Computed values

* chlorine-covered Si(001) with a (2×1) reconstruction, reaction P(SiH3)3(g) + Cl* → P(SiH3)2* + SiH3Cl(g) (exchange with a surface group; the two bonds swap partners) at a surface Si atom, computational cell spanning 2.36 nm^2: r²SCAN+rVV10 change in outward dipole moment per cell from the pre-reaction to the post-reaction surface (any gaseous product removed) 0.20 e Å
* α-cristobalite SiO$_{2}$(101) surface with 4.9 single silanol groups/nm², reaction O-H* + La(iPrCp)3 → O-La(iPrCp)2* + iPrCpH (first ligand exchange), computational cell spanning 1.63 nm^2: r²SCAN+rVV10 (remark: crowded by its periodic images) change in the slab's outward dipole per supercell on going from the initial surface to the saddle point 0.54 e Å
* otherwise H-covered Si(110), reaction Ge2H5* + H* → GeH2* + GeH4(g) (elimination from an adsorbed fragment; the group's GeH3 leaves with the other site's H, and its Ge atom bonds to that site) at two bonded surface atoms (Ge-Ge2H5 and Ge-H), 1.25 nm² cell: r²SCAN+rVV10 change in outward dipole moment per cell from the pre-reaction to the post-reaction surface (any gaseous product removed) 0.07 e Å
* bare GaP(110), etch step *GaCl + Cl2(g) → *GaCl-Cl + Cl (on 1 P), where Cl is shared with Ga (Cl2 splitting its Cl-Cl bond; once the site has reacted with 1 Cl2), 1.25 nm² cell: r²SCAN+rVV10 (remark: the molecule first splits at other atoms; the saddle covers only a later part of the step) μ$_{⊥}$(TS) − μ$_{⊥}$(initial surface) per cell, positive toward the vacuum 0.01 e Å
* β-Si$_{3}$N$_{4}$(0001) (NH$_{2}$: 6.0 nm⁻², NH: 6.0 nm⁻²), etch step (*N)2(*NH)Si(CH3) + HF(g) + H2O(g) → (*N)2SiF(CH3)···*NH2 + H2O(g) (HF adding across the Si-N back bond (to *NH), with H2O as the proton's relay), lateral cell size: 1.50 nm²: r²SCAN+rVV10 change in outward dipole moment per cell after the reaction step and removal of any gaseous product, relative to the surface before the step -0.15 e Å
* hydroxylated HfO$_{2}$(001) of the monoclinic phase, with 7.6 bridging OH groups per nm², reaction O-AlMeCl* + H2O → O-AlCl(OH)* + CH4 (co-reactant's ligand exchange; following O-H* + AlMe2Cl → O-AlMeCl* + CH4; the grafted Al is bonded to two O and one OH of the surface), computational cell spanning 1.06 nm^2: r²SCAN+rVV10 change in outward dipole moment per cell from the pre-reaction to the post-reaction surface (any gaseous product removed) 0.02 e Å